Crystal	System	Method	Remark	Result
clean Ge(100)-p(2×2) with buckled dimers	C atom (in C2H6N; bonded to 3 H and N; one of 2 alike) of the adsorbed product of the step Zr(NMe2)4 → Zr(NMe2)3* + NMe2*, θ = 0.78 nm⁻²	HSE06 ΔSCF on r²SCAN+rVV10 geometries	not checked against measurements; the product may have lower forms	C 1s chemical shift relative to C bonded to 3 H and N in gaseous tetrakis(dimethylamido)zirconium, averaged over 8 such atoms -0.93 eV
bare Si0.5Ge0.5(100), with buckled dimers (p(2×2))	C atom (bonded to 3 H and C; one of 2 alike) of intact adsorbed iPrOH, coverage 0.82 per nm²	HSE06 ΔSCF on r²SCAN+rVV10 geometries	not checked against measurements; one random arrangement of the alloy	C 1s chemical shift with respect to C bonded to 3 H and C in isopropyl alcohol vapor, averaged over 2 atoms -0.51 eV
amorphous SiO2 with 4.1 OH per nm²	C atom (in a molecule with no bond to the surface; bonded to N and 3 C) of intact adsorbed tBuNH2, coverage 0.69 per nm²	HSE06 ΔSCF on r²SCAN+rVV10 geometries	not checked against measurements; one small patch, and a learned potential made the glass; the surface is metastable, as it has a lower form; at best metastable, as a reacted form is lower	core-level C 1s binding-energy shift (relative to C bonded to N and 3 C in gaseous tBuNH2) -0.03 eV
(-111)-oriented monoclinic HfO2 after surface hydroxylation (2.3 × 10¹⁴ terminal and 2.3 × 10¹⁴ bridging OH groups/cm²)	C atom (in C6H17HfN2O; bonded to 3 H and N; one of 2 alike) of the adsorbed product of the step O-Hf(NEtMe)3* + H2O → O-Hf(NEtMe)2(OH)* + HNEtMe (earlier: Hf(NEtMe)4 binds at O-H and loses NEtMe as HNEtMe), θ = 0.76 nm⁻²	HSE06 ΔSCF on r²SCAN+rVV10 geometries	not checked against measurements; the product may have lower forms	carbon 1s core-electron binding-energy shift relative to C bonded to 3 H and N in gaseous Hf(NEtMe)4, averaged over 4 such atoms -0.02 eV
ZrO2(001) (monoclinic, hydroxylated, bridging OH at 7.5 nm⁻²)	C atom (in C4H10AlO; bonded to 3 H and Al) of the adsorbed product of the step O-H* + AlMe2(OiPr) → O-AlMe(OiPr)* + CH4, θ = 0.93 nm⁻²	HSE06 ΔSCF on r²SCAN+rVV10 geometries	not checked against measurements; the product may have lower forms	C 1s binding energy shift relative to C bonded to 3 H and Al in gas-phase AlMe2(OiPr) -1.39 eV
clean (001)-oriented C54 TiSi2 surface	C atom (in C3H8N; bonded to 3 H and C) of reacted Ti(NEtMe)4 (split into C9H24N3Ti (on Si and Ti) and C3H8N (on Ti)), θ = 0.64 nm⁻²	r²SCAN ΔSCF on r²SCAN+rVV10 geometries	not checked against measurements; the thin slab distorts; the surface is metastable, as it has a lower form; other products may be lower	core-level C 1s binding-energy shift (relative to C bonded to 3 H and C in gaseous Ti(NEtMe)4, after adding the adsorbate-free surface's work function) -1.34 eV; initial-state part of the C 1s shift (relative to C bonded to 3 H and C in gaseous Ti(NEtMe)4, after adding the adsorbate-free surface's work function) 0.47 eV; final-state (screening) part of the C 1s shift (relative to C bonded to 3 H and C in gaseous Ti(NEtMe)4, after adding the adsorbate-free surface's work function) -1.81 eV
bare (111)-oriented rhodium surface	C atom (in CH3; bonded to 3 H, and to 2 Rh of the surface) of the adsorbed product of the step AlMe3 → AlMe2* + Me*, θ = 1.01 nm⁻²	PBEsol ΔSCF on r²SCAN+rVV10 geometries	not checked against measurements; the product may have lower forms	ΔBE(C 1s) vs. C bonded to 3 H and Al in AlMe3(g) (adsorbate-free surface work function added) -0.31 eV
Si(100)-(2×1) with every dimer capped by one NH2 and one H, the NH2 groups aligned on one side of the row	C atom (bonded to 3 H and Ga; one of 3 alike) of intact adsorbed GaMe3, θ = 0.85 nm⁻²	PBEsol ΔSCF on r²SCAN+rVV10 geometries	not checked against measurements	ΔBE(C 1s) vs. C bonded to 3 H and Ga in GaMe3(g) -2.23 eV
4H-SiC/SiO2 heterostructure formed on the polar faces	C atom (bonded to 1 H at 1.10 Å and 3 Si at 1.86 to 1.87 Å; bonded to the added H; 1.0 Å into the 4H-SiC from the interface at the Si face (0001) of 4H-SiC) at a Si vacancy with added 3 H (charge 0; spin moment 1 μB; 3.1 Å into the 4H-SiC from the interface at the Si face (0001) of 4H-SiC) in a stack	r²SCAN ΔSCF on HSE06 geometries	atoms' shifts narrowly missed their lab check; one small model of the interface; the mean of any spin-split line	EB(C 1s, with defect) − EB(C 1s, same atom without defect) 0.15 eV
clean, distorted cubic TaN(100) surface	C atom (bonded to 3 H and Ga, and to Ta of the surface; one of 2 alike) of intact adsorbed GaMe3, θ = 0.65 nm⁻²	PBEsol ΔSCF on r²SCAN+rVV10 geometries	not checked against measurements; the thin slab distorts; the surface is metastable, as it has a lower form; the slab is probably too thin, so it may be 0.4 eV off	ΔBE(C 1s) vs. C bonded to 3 H and Ga in GaMe3(g) (adsorbate-free surface work function added) -1.43 eV
bare (110)-oriented molybdenum surface	C atom (bonded to 2 H, N and C, and to Mo of the surface) of intact adsorbed Hf(NEt2)4, θ = 0.65 nm⁻²	PBEsol ΔSCF on r²SCAN+rVV10 geometries	not checked against measurements	core-level C 1s binding-energy shift (relative to C bonded to 2 H, N and C in gaseous Hf(NEt2)4, a mean over 8 such atoms, after adding the adsorbate-free surface's work function) -0.43 eV
bare (110)-oriented tungsten surface	C atom (bonded to H and 2 C, and to 2 W of the surface) of intact adsorbed Ru(EtCp)2, θ = 0.88 nm⁻²	PBEsol ΔSCF on r²SCAN+rVV10 geometries	not checked against measurements; partly dissociated, with a bond stretched by over 18%	C 1s core-level shift (CLS), vacuum-aligned by adding the adsorbate-free surface's work function, referenced to C bonded to H, 2 C and Ru in an isolated Ru(EtCp)2 molecule (heavy-neighbour distances 1.43, 1.43 and 2.18 Å) -0.49 eV
TiO2(001) (anatase, hydroxylated, terminal OH at 4.7 nm⁻²)	C atom (in C3H6O; bonded to 3 H and C; one of 2 alike) of reacted acetone (turned into C3H7O2 (with OH from the slab, on Ti)), θ = 0.78 nm⁻²	r²SCAN ΔSCF on r²SCAN+rVV10 geometries	not checked against measurements; the real surface's full reconstruction is left out; other products may be lower	C 1s binding energy shift vs. C bonded to 3 H and C in gas-phase propan-2-one -1.00 eV; initial-state part of the C 1s shift (relative to C bonded to 3 H and C in gaseous acetone) 0.25 eV; final-state (screening) part of the C 1s shift (relative to C bonded to 3 H and C in gaseous acetone) -1.25 eV
bare (111) surface of cubic bixbyite Y2O3	C atom (bonded to H and 2 O, and to O of the surface) of intact adsorbed HCOOH, θ = 0.52 nm⁻²	r²SCAN ΔSCF on r²SCAN+rVV10 geometries	not checked against measurements; at best metastable, as a reacted form is lower	EB(C 1s) − EB(C 1s of gaseous HCOOH, site bonded to H and 2 O) -2.29 eV; C 1s initial-state CLS relative to the C bonded to H and 2 O in the free HCOOH molecule -0.21 eV; final-state (screening) contribution to the C 1s binding-energy shift relative to C bonded to H and 2 O in gaseous HCOOH -2.08 eV
hydroxylated rutile SnO2(110), with 4.7 terminal OH and 4.7 bridging OH per nm²	C atom (in CH3Ga; bonded to 3 H and Ga) of the adsorbed product of the step O-H* + O-GaMe2* → (O)2GaMe* + CH4 (earlier: GaMe3 binds at O-H and loses Me as CH4), coverage 0.78 per nm²	r²SCAN ΔSCF on r²SCAN+rVV10 geometries	not checked against measurements; the product may have lower forms	ΔBE(C 1s) vs. C bonded to 3 H and Ga in GaMe3(g) -0.51 eV; initial-state component of the C 1s core-level binding energy shift, referenced to C bonded to 3 H and Ga in isolated gas-phase GaMe3 0.61 eV; final-state (screening) contribution to the C 1s core-level shift relative to C bonded to 3 H and Ga in gaseous GaMe3 -1.12 eV
bare Co(0001)	C atom (bonded to 3 H and N; one of 2 alike) of intact adsorbed HNMe2, coverage 1.19 per nm²	RPBE ΔSCF on r²SCAN+rVV10 geometries	not checked against measurements	core-level C 1s binding-energy shift (relative to C bonded to 3 H and N in gaseous HNMe2, after adding the adsorbate-free surface's work function) -0.86 eV